- HCN adsorbate on Rh(100): rev-vdW-DF2 closest C(ads)–Rh(surf) contact 2.07 angstrom, closest N(ads)–Rh(surf) contact 1.97 angstrom, adsorbate C–H bond length 1.10 angstrom, adsorbate C–N bond length 1.34 angstrom